Calculations on Ag5Te6 (silver telluride) (C2/m, #12) with r2SCAN+rVV10 yield a reflectivity at 450 nm of 49 %, a reflectivity at 550 nm of 79 %, a reflectivity at 633 nm of 84 % and a reflectivity at 650 nm of 85 %.

With DFT (r2SCAN), we obtain for intermetallic RuPt5 (P4/mmm, #123) a reflectivity at 450 nm of 72 %, a reflectivity at 550 nm of 77 %, a reflectivity at 633 nm of 78 % and a reflectivity at 650 nm of 79 %.